Simulation summary

Within r2SCAN+rVV10, intermetallic GaAl3 (Pm-3m, #221) is found to have a total magnetic moment per atom of 0.00 μ_B/atom.

Hf2CdN (Cmcm) was studied in r2SCAN, where its total magnetic moment per atom equals 0.00 μ_B/atom.

Within r2SCAN, the titanium niobium germanide Ti2NbGe2 (P4/mbm, #127) is found to have a total magnetic moment per atom of 0.00 μ_B/atom.

In6Se7 (P21/m) was studied in PBEsol, where its total magnetic moment per atom equals 0.00 μ_B/atom.